Within r2SCAN, trigonal Ge6S5Se (P-3m1) is found to have a heat of formation of -0.15 eV/atom.

Within PBEsol, orthorhombic Al2NiRu2Ti (Cmmm) is found to have a heat of formation of -0.73 eV/atom.